Calculated properties

Q: What does vdW-DF-cx give for C substituting for O (next to 2 Zr) in Ruddlesden-Popper Ba2ZrO4 (I4/mmm) (1 in 20) (remark: doubtful)?
A: The theoretical maximum bandgap in the neighbourhood of the Fermi energy is 1.024 eV.

Q: What does r2SCAN meta-GGA give for Au1 Ga1 Zr1 (Pnma)?
A: The a-axis lattice constant is 6.765 Å, the b is 4.050 Å, the cell length c is 7.895 Å, the ρ is 10.99 g cm⁻³, the average nearest-neighbor distance ⟨dNN⟩ is 2.655 Å and the shortest interatomic distance is 2.580 Å.

Task: estimate the DFT (PBEsol) result for a (11-20) slab of Au1 C2 Cr4 Ga1 (P-6m2) (7.1 Å slab).
Answer: surface formation energy 2.59 J m-2

Q: What does r2SCAN meta-GGA give for Hf1 O4 V1 (I4_1md)?
A: The formation enthalpy is -3.21 eV atom⁻¹.